Within LAK with a full core hole on r2SCAN geometries, an O atom (neighbours Zn at 2.02 Å (which has 4 O), In at 2.06 Å (6 O), Zn at 2.07 Å (4 O), In at 2.14 Å (5 O)) in amorphous indium gallium zinc oxide with an atomic ratio of In:Ga:Zn = 4:2:3 (defect-free quenched model 3 in its rearranged, lower-energy state, convolved with a 1 eV broadening function, energy axis calibrated on the observed ZnO peak) (remark: not checked against measurements; a learned potential made the glass) is found to have a peak cross-section of the O K-edge absorption (1st of 4 peaks) of 0.61 Mb, a peak cross-section of the O K-edge absorption (2nd of 4 peaks) of 0.81 Mb, a peak cross-section of the O K-edge absorption (3rd of 4 peaks) of 0.78 Mb and a peak cross-section of the O K-edge absorption (4th of 4 peaks) of 0.40 Mb. Within r2SCAN with a full core hole, an O atom (neighbours Ga at 1.85 Å (which has 4 O), Ga at 1.88 Å (4 O), Ga at 1.92 Å (4 O); 2.38 Å from the defect) at an O vacancy (charge +2; the missing O was bonded to 3 Ga; nearest metals Ga at 2.4 Å, Ga at 2.4 Å, Ga at 3.0 Å, Ga at 3.2 Å and Ga at 3.5 Å) in am-Ga$_{2}$O$_{3}$ (1 eV smearing, energy calibration from the experimental ZnO peak position) (remark: not checked against measurements; a learned potential made the glass; includes a lasting rearrangement of the glass) is found to have a peak cross-section of the O K-edge absorption (1st of 3 peaks) of 1.35 Mb, a peak cross-section of the O K-edge absorption (2nd of 3 peaks) of 0.89 Mb and a peak cross-section of the O K-edge absorption (3rd of 3 peaks) of 0.41 Mb. An O atom (neighbours Ga at 1.87 Å (which has 4 O), In at 2.17 Å (5 O), In at 2.20 Å (5 O), Zn at 2.36 Å (4 O)) in a-InGaZnO$_{4}$ obtained at a quenching rate of 3 K ps⁻¹ (pristine, quenched model 3, 1 eV broadening, energies calibrated against the measured ZnO peak) was studied in r2SCAN with a full core hole (remark: not checked against measurements; a learned potential made the glass), where its peak cross-section of the O K-edge absorption (1st of 3 peaks) equals 1.08 Mb, its peak cross-section of the O K-edge absorption (2nd of 3 peaks) equals 0.76 Mb and its peak cross-section of the O K-edge absorption (3rd of 3 peaks) equals 0.39 Mb. The mean spectrum of 8 random O atoms in amorphous indium gallium zinc oxide with an atomic ratio of In:Ga:Zn = 2:2:1 (pristine, quenched model 4, 1 eV broadening, energies calibrated against the measured ZnO peak) was studied in LAK with a full core hole on r2SCAN geometries (remark: not checked against measurements; a learned potential made the glass), where its peak cross-section of the O K-edge absorption (the only peak) equals 0.96 Mb.